DFT results

the CHCHCHCHCHO/Rh(111) adsorption system was studied in rev-vdW-DF2, where its net Bader charge on the adsorbate equals -0.61 e, its work function change on adsorption (one adsorbate per 1.01 nm²) equals -0.78 eV and its highest harmonic wavenumber of the adsorbate equals 3035 cm-1.
Within r2SCAN+rVV10, HNMe2 adsorbed on bare W(110) (coverage 0.88 per nm², intact) is found to have a net Bader charge on the adsorbate of 0.02 e and a work function change on adsorption of -0.98 eV.
TiCl4 on an initially clean (110) surface of RuAl (coverage 1.00 per nm², intact) was studied in r2SCAN+rVV10 (remark: partly dissociated, with a bond stretched by over 18%; at best metastable, as a reacted form is lower in r2SCAN+rVV10), where its net Bader charge on the adsorbate equals -1.03 e and its work function change on adsorption equals 0.18 eV.
Ru(C6H6)(chd) adsorbed on Ru(0001) precovered with 10.1 H per nm² (1.59 nm² cell, chd: 1,3-cyclohexadiene) was studied in rev-vdW-DF2 (remark: the search may have missed a lower arrangement of the layer), where its net Bader charge on the adsorbate equals -0.11 e, its work function change on adsorption equals -1.03 eV and its highest harmonic wavenumber of the adsorbate equals 3086 cm-1.
Within r2SCAN+rVV10, InCl3 on the bare iridium (111) surface (coverage 0.98 per nm², intact) (remark: at best metastable, as a reacted form is lower in r2SCAN+rVV10) is found to have a net Bader charge on the adsorbate of -0.22 e and a work function change on adsorption of 0.46 eV.
Si2Cl6 adsorbed on bare C54-TiSi2(001) (coverage 0.64 per nm², intact) was studied in r2SCAN+rVV10 (remark: partly dissociated, with a bond stretched by over 18%; the thin slab distorts; the surface is metastable, as it has a lower form; at best metastable, as a reacted form is lower in r2SCAN+rVV10; a bond of the surface opens), where its net Bader charge on the adsorbate equals -1.24 e and its work function change on adsorption equals 0.67 eV.
SiF4 adsorbed on OH-terminated amorphous HfO2 (6.7 OH nm⁻²) (coverage 0.84 per nm², intact) was studied in r2SCAN+rVV10 (remark: one small patch, and a learned potential made the glass), where its net Bader charge on the adsorbate equals -0.03 e and its vacuum level shift on adsorption equals 0.96 eV.
MoCp(CO)(NO) adsorbed on Mo(110) was studied in rev-vdW-DF2, where its net Bader charge on the adsorbate equals -2.04 e, its work function change on adsorption (one adsorbate per 1.75 nm²) equals -0.45 eV and its highest harmonic wavenumber of the adsorbate equals 3156 cm-1.
SiMe3(NMe2) adsorbed on α-cristobalite SiO2(101) with 4.9 single silanols per nm² (coverage 0.61 per nm², intact) was studied in r2SCAN+rVV10, where its net Bader charge on the adsorbate equals 0.12 e and its vacuum level shift on adsorption equals -0.50 eV.
H2 on 1 ML H-capped Si(111) (one H atop each top Si) (coverage 0.87 per nm², intact) was studied in r2SCAN+rVV10, where its net Bader charge on the adsorbate equals 0.00 e and its vacuum level shift on adsorption equals -0.01 eV.
Within rev-vdW-DF2, the CH3N(C)CH2CCH2/Ni(111) adsorption system is found to have a net Bader charge on the adsorbate of -0.60 e, a work function change on adsorption (one adsorbate per 0.85 nm²) of -1.54 eV and a highest harmonic wavenumber of the adsorbate of 3044 cm-1.
COH/δ-Ni2Si(100) (Ni-terminated, axes b < a < c) was studied in rev-vdW-DF2, where its net Bader charge on the adsorbate equals -0.45 e, its work function change on adsorption (one adsorbate per 1.05 nm²) equals -0.29 eV and its highest harmonic wavenumber of the adsorbate equals 3496 cm-1.